Relaxed structures from a DFT study of these cases:
- solid Ru(C20H28) (C20H28 has SMILES CC(C)(C)C([c-]1cccc1)C([c-]1cccc1)C(C)(C)C); molecular crystal
- gaseous Ru(C20H28) (C20H28 has SMILES CC(C)(C)C([c-]1cccc1)C([c-]1cccc1)C(C)(C)C)

They can include metastable forms, forms that only their symmetry keeps from distorting, and reference structures, such as a clean host or a free molecule. Many lattices were held, and may come from another functional.

The crystal (Ru(C20H28)), relaxed in rev-vdW-DF2 with the lattice free:
{"group": "Pbca", "cell": {"a": 8.595, "b": 24.597, "c": 15.286}, "sites": [["C", "8c", 0.0046, 0.6096, 0.5478], ["C", "8c", 0.0155, 0.2191, 0.6038], ["C", "8c", 0.0328, 0.1838, 0.2899], ["C", "8c", 0.0472, 0.6588, 0.0712], ["C", "8c", 0.0496, 0.5707, 0.6225], ["C", "8c", 0.0611, 0.1197, 0.6314], ["C", "8c", 0.0866, 0.1593, 0.919], ["C", "8c", 0.0953, 0.6624, 0.1609], ["C", "8c", 0.109, 0.0772, 0.011], ["C", "8c", 0.113, 0.1774, 0.4369], ["C", "8c", 0.1194, 0.0181, 0.3669], ["C", "8c", 0.1395, 0.1735, 0.606], ["C", "8c", 0.1435, 0.6276, 0.4877], ["C", "8c", 0.1584, 0.0446, 0.4482], ["C", "8c", 0.1586, 0.1943, 0.3498], ["C", "8c", 0.1622, 0.5712, 0.3432], ["C", "8c", 0.2086, 0.5797, 0.4337], ["C", "8c", 0.227, 0.1724, 0.5154], ["C", "8c", 0.2311, 0.0344, 0.3024], ["C", "8c", 0.2483, 0.1909, 0.6811], ["H", "8c", 0.0037, 0.1241, 0.6955], ["H", "8c", 0.0175, 0.1874, 0.8793], ["H", "8c", 0.0243, 0.5104, 0.8568], ["H", "8c", 0.0281, 0.6068, 0.9158], ["H", "8c", 0.0338, 0.1929, 0.2203], ["H", "8c", 0.0364, 0.7229, 0.8306], ["H", "8c", 0.0565, 0.0535, 0.8475], ["H", "8c", 0.0571, 0.0389, 0.0336], ["H", "8c", 0.0644, 0.5908, 0.3103], ["H", "8c", 0.0703, 0.2416, 0.0871], ["H", "8c", 0.0794, 0.712, 0.9427], ["H", "8c", 0.0822, 0.6512, 0.4364], ["H", "8c", 0.0938, 0.0404, 0.509], ["H", "8c", 0.1172, 0.59, 0.6749], ["H", "8c", 0.1184, 0.5363, 0.597], ["H", "8c", 0.1194, 0.6426, 0.0192], ["H", "8c", 0.133, 0.1827, 0.9749], ["H", "8c", 0.1437, 0.1007, 0.0694], ["H", "8c", 0.1466, 0.0866, 0.6373], ["H", "8c", 0.162, 0.6608, 0.6967], ["H", "8c", 0.1788, 0.1971, 0.7409], ["H", "8c", 0.1867, 0.1458, 0.8793], ["H", "8c", 0.1937, 0.7298, 0.6659], ["H", "8c", 0.2066, 0.7111, 0.5163], ["H", "8c", 0.2085, 0.6507, 0.187], ["H", "8c", 0.2147, 0.0669, 0.9736], ["H", "8c", 0.2282, 0.7109, 0.332], ["H", "8c", 0.2361, 0.0208, 0.2346], ["Ru", "8c", 0.1114, 0.1085, 0.3567]]}

A free molecule (20 C, 28 H and 1 Ru atoms), relaxed in rev-vdW-DF2:
49
pbc="F F F"
H -1.914 0.632 -2.249
H -0.702 -0.494 -2.898
H -1.032 1.042 -3.729
H -0.236 3.247 -2.703
H 0.829 3.224 -1.28
H -0.916 2.965 -1.089
H 1.689 0.12 -3.121
H 2.336 1.59 -2.345
H 1.282 1.726 -3.774
H -2.047 -1.67 0.779
H -2.27 -0.868 -0.788
H -3.558 -0.806 0.432
H -3.716 1.613 0.375
H -2.508 1.729 -0.909
H -2.304 2.668 0.59
H -1.878 1.578 2.789
H -1.992 -0.182 2.973
H -3.404 0.741 2.424
H 1.441 1.114 -0.269
H -0.178 1.735 1.067
H 3.792 -2.984 -0.63
H 1.382 -4.238 -0.58
H 3.212 -1.099 3.527
H 1.149 -2.852 3.802
H 3.336 -0.32 -0.825
H -0.55 -2.366 -0.764
H 2.368 0.943 1.968
H -0.932 -1.926 2.403
C -0.934 0.571 -2.737
C -0.059 2.751 -1.734
C 1.453 1.158 -2.845
C -2.465 -0.781 0.29
C -2.636 1.701 0.177
C -2.308 0.662 2.351
C 0.547 0.545 -0.591
C -0.335 0.68 0.767
C 0.196 1.25 -1.949
C -1.903 0.53 0.862
C 2.817 -2.505 -0.667
C 1.547 -3.164 -0.638
C 2.231 -1.017 3.067
C 1.145 -1.937 3.215
C 2.575 -1.099 -0.792
C 0.517 -2.165 -0.759
C 1.77 0.08 2.259
C 0.027 -1.423 2.479
C 1.14 -0.858 -0.809
C 0.402 -0.165 1.846
Ru 1.592 -1.676 1.032
